PBE0-D3(BJ) on r2SCAN+rVV10 geometries run on Si2N2O (amorphous), reaction Si-O + HCl → Si-Cl + H-O of one molecule with one Si-O bond, one bond selected for low E_TS, r = 1.63 Å, θ(Si–O–Si) = 122°, nearest neighbors of attacked Si: 3 O and 1 N, of leaving O: 2 Si (remark: not checked against measurements; a learned potential made the glass) finished: ΔE(free molecule + empty glass → pre-reaction complex) = -0.08 eV
r2SCAN+rVV10//rev-vdW-DF2 run on the reaction Ti(CH3CH(CH2)CH3)Cl3* → TiCl3* + CH3CH(CH2)CH3* on Al-terminated Al3Ti(110) (remark: this method puts whole depositions too far uphill; may include the slab's own magnetism) finished: energy of reaction with all species adsorbed separately = 0.23 eV